First-principles data

- monoclinic HfO₂ in P2₁/c, no. 14, tin-on-hafnium substitution complexed with an aluminum-on-hafnium substitution, charge -1: r²SCAN mean Bader charge on 2 O atoms at 4.0 Å from the defect centre -1.34 e, atoms-in-molecules (AIM) charge of one hafnium atom 4.6 Å from the defect's center 2.64 e
- a single Mo adatom on bare RuAl(110): r2SCAN+rVV10 (remark: this method missed its lab check on metal adatoms; the slab's magnetism may be an artefact) E_ad, free-atom reference (negative for exothermic adsorption) -4.520 eV
- L12 ScAl₃, hafnium-on-scandium substitution: r²SCAN (remark: not checked against measurements) trace of the relaxation volume tensor -2.0 Å3, dE_f/dε for biaxial strain in the (001) plane, tension positive 18 meV/%, formation energy change per unit tensile strain under [100] uniaxial stress 8 meV/%
- tetragonal Cu₂KSe₂ in I4/mmm, no. 139, r2SCAN structure: LAK + Boltzmann transport with a constant relaxation time (remark: the same calculation in r2SCAN missed its lab check on Hall coefficients for a constant mean free path; so anisotropic that a polycrystal's value can lie far from the mean) low-field ordinary Hall constant at 295 K for a field applied along the a direction (positive if hole-like) 6.39 ×10⁻¹⁰ m³/C, initial slope dρ_H/dB of the ordinary Hall resistivity at 295 K for B ∥ c (negative if electron-like) 3.23 ×10⁻¹⁰ m³/C, ordinary Hall coefficient R_0 in the weak-field limit at 295 K, averaged over directions (negative for electron-like carriers) 5.34 ×10⁻¹⁰ m³/C
- amorphous MoO3 with 4.1 OH per nm² (a model of molybdenum's native oxide), reaction O-H* + Ru(chd)(CO)3 → O-Ru(CO)3(chd·H)* (Ru(chd)(CO)3 = tricarbonyl(1,3-cyclohexadiene)ruthenium), 1.46 nm² cell, gas at 10 Pa: transition-state theory on HSE06-D3(BJ)//r2SCAN+rVV10 (remark: r2SCAN+rVV10 missed its lab check on sticking probabilities; one patch of a glass that a learned potential made; with estimated vibrations) log10 of the backward rate constant (s⁻¹) at 250 °C 3.6
- orthorhombic TiSi₂ in Fddd, no. 70, C54 structure, axes b < a < c, in compression along [010], other stresses relaxed: r²SCAN [100] lateral strain at a longitudinal compressive strain of 12% 2.5 %
- HBr adsorbed on the amorphous SiO₂ surface carrying 4.1 OH per square nanometre, coverage 0.69 per nm², intact: rev-vdW-DF2//r2SCAN+rVV10 (remark: the same calculation in r2SCAN+rVV10 missed its lab check; one small patch, and a learned potential made the glass; the surface is metastable, as it has a lower form) adsorption energy E_ads (negative = exothermic) -0.44 eV
- polar orthorhombic (Pca21) HfO₂ with Ba on 9.38% of the cation sites and compensating vacancies on 4.69% of the O sites, stress-free, one quasi-random Hf29Ba3O61 cell, uniform polarization reversal with the polar and spacer layers swapping roles: r2SCAN+rVV10 (remark: a more distorted form of the stress-free polar phase is lower; includes an atom's hop to another site) mean distance moved by the anions relative to the cations 0.498 Å, path-averaged dynamical charge of the anion -1.93 e
- wurtzite Al₀.₆₇Sc₀.₃₃N co-doped with Mg (2.08% of cation sites) and Hf (2.08% of cation sites), stress-free, one quasi-random Al30Sc16HfMgN48 cell: r²SCAN (remark: the same calculation in r2SCAN+rVV10 missed its lab check) squared thickness-mode coupling factor k_t² 20.7 %
- NH₂NH(ads) on F-precovered Rh(111) with an F areal density of 11.9 × 10^14 cm⁻², 1.01 nm² cell: RPBE//rev-vdW-DF2 (remark: the same calculation in rev-vdW-DF2 missed its lab check on clean surfaces) formation energy relative to NH₃(g) and H₂(g) 0.77 eV, change in adsorption energy relative to the clean surface (positive = weaker binding) -0.73 eV
- 2×1-reconstructed silicon (100) surface with each dimer capped by one OH and one H, every OH at the same end along the row, reaction O-H* + ZrCl4 → O-ZrCl3* + HCl (first ligand exchange), 1.18 nm² cell: HSE06-D3(BJ)//r2SCAN+rVV10 (remark: not checked against measurements) reactant adsorption energy (negative if bound) -1.37 eV, net energy change from isolated reactants to isolated products -0.65 eV, reaction energy from isolated reactants to adsorbed products (before desorption) -0.80 eV, ΔE_des (gaseous product) 0.16 eV
- transformation of surface-bound Hf(NH₂)I₄ into surface-bound Hf(HI)(NH)I₃ on the hafnium/nitrogen-terminated (100) face of HfN: harmonic transition-state theory on RPBE//rev-vdW-DF2 (remark: the program warned about an electronic state) log10 of the forward rate constant in s⁻¹ at 200 °C -0.7, log10 of the forward rate constant in s⁻¹ at 300 °C 1.9, log10 of the forward rate constant in s⁻¹ at 400 °C 3.7, decadic logarithm of the backward rate coefficient in s⁻¹ at 300 °C 11.9
- bare Cu(111) surface, reaction HfCp(NMe2)3 → C11H22HfN3* + H* (by C-H scission; HfCp(NMe2)3 = (cyclopentadienyl)tris(dimethylamido)hafnium) at a full inhibitor layer of iodoethane (bound by EtI → C2H5* + I*; 2.7 per nm²), less one molecule per cell,, 1.48 nm² cell: rev-vdW-DF2//r2SCAN+rVV10 (remark: not checked against measurements; a product has no bond to the surface, and might desorb) ΔE_rxn (separated reactants → adsorbed products) -0.42 eV
- outward hopping of H atoms at the RhAl(110) surface with Al/Rh termination, 1.3 H atoms/nm², from its most stable site up to 2.15 Å deep to that on the surface, no tunneling: r2SCAN+rVV10 + harmonic transition-state theory on rescaled rev-vdW-DF2 geometries and vibrations (remark: not checked against measurements) lg(k/s⁻¹) at 200 °C 13.0, lg(k/s⁻¹) at 300 °C 13.1, lg(k/s⁻¹) at 400 °C 13.1
- bimolecular gas-phase exchange MoF₆ + AlH₃ → MoHF₅ + AlH₂F: transition-state theory with Eckart tunneling on CCSD(T)//ωB97X-D3(BJ) (remark: not checked against measurements; overstated, as the saddle lies below the reactants; its basis overbinds saddles with such heavy atoms, so the barrier is probably too low) log10 of the high-pressure-limit rate constant (cm³ molecule⁻¹ s⁻¹) at 100 °C -12.1, log10 of the high-pressure-limit rate constant (cm³ molecule⁻¹ s⁻¹) at 200 °C -12.1, log10 of the high-pressure-limit rate constant (cm³ molecule⁻¹ s⁻¹) at 300 °C -12.1, log10 of the high-pressure-limit rate constant (cm³ molecule⁻¹ s⁻¹) at 400 °C -12.1
- the gas-phase ion-pair formation e⁻ + SnH3(NiPr2) → SnH2(NiPr2)⁺ + H⁻ + e⁻: r2SCAN-D4//ωB97X-D3(BJ) (remark: not checked against measurements) thermodynamic threshold (T = 0 K) 8.56 eV